DFT results

At the SCAN+rVV10 level, AgCuNi2O4 (P-6m2) (remark: doubtful: it includes the strain energy of another functional's geometry) shows an energy of formation of -1.01 eV per atom. According to r2SCAN+rVV10, RhCo2Sn (P4/mmm) has an energy of formation of -0.04 eV per atom. At the DFT-r2SCAN level, PdPtSb (F-43m) shows an energy of formation of -0.28 eV per atom. According to DFT (LDA), Sn3Mg3Se5Te (P3m1) (remark: doubtful: it includes the strain energy of another functional's geometry) has an energy of formation of -0.58 eV per atom. At the DFT (LDA) level, MgZnSSe (P6_3mc) shows an energy of formation of -1.09 eV per atom. According to DFT-HSE06, Ag5H3F2 (C2/m) (remark: doubtful: it includes the strain energy of another functional's geometry) has an energy of formation of -0.27 eV per atom. At the SCAN level, RuPtAgAl (F-43m) (remark: doubtful: it includes the strain energy of another functional's geometry) shows an energy of formation of -0.23 eV per atom. According to DFT-r2SCAN, SrLi2PtPb (I4mm) has an energy of formation of -0.52 eV per atom.